| Formula | Space group | System | Functional | Remark | Result |
|---|---|---|---|---|---|
| Zr4Ta2SiC4 | C2/m | - | SCAN | doubtful: it includes the strain energy of another functional's geometry | formation energy referenced to the C2/m phases of Zr4Ta2C5 and Zr4Ta2Si5 167.0 meV per atom |
| SrZrAs2O8 | C2/m | Sn substituting for As, 1 in 6 | PBEsol | - | total spin magnetic moment of the cell 1 μ_B; maximum site-projected spin moment 0.566 μ_B |
| AgGaP2SeS5 | P1 | - | MACE-MPA-0+D3(BJ) (machine-learned potential) | - | enthalpy of formation -0.38 eV per atom |
| AlGa2P3Si3 | Cm, no. 8 | - | BEEF-vdW | doubtful | average electron effective mass 0.35 m0 |